cadmium silicon phosphide chalcopyrite, at 2 GPa | PBE0 | calculated smallest valence-to-conduction band gap at the same k-point: 2.628 eV [measured: CdSiP2 (I-42d) at ambient pressure: smallest direct gap = 2.65 eV (298 K)]
In2 N4 Sc1 Y1 [C2/m], biaxial ε∥ = +1.2%, (001) plane | HSE06 | calculated smallest valence-to-conduction band gap at the same k-point: 3.019 eV